First-principles data

With HISS, we obtain for a near-interface O vacancy in a-SiO₂/β-Ga₂O₃(-201) (distance to interface 2 = 5.8 Å, in a-SiO₂, Si coordination number 2) (remark: one site in one model; not converged with the cell's size; the same calculation in HSE06 missed its lab check) a (+2/0) charge transition level above the VBM of β-Ga₂O₃ of 3.48 eV.
Calculations on an O vacancy near the interface of amorphous Al2O3 on β-Ga2O3(-201) (0.7 Å into the amorphous Al2O3 from interface 2) with r²SCAN (remark: one site in one model; a metastable level in HSE06; a lower structure may be missing; the same calculation in HSE06 missed its lab check) yield a (+2/+1) charge transition level above the VBM of β-Ga₂O₃ of 2.92 eV.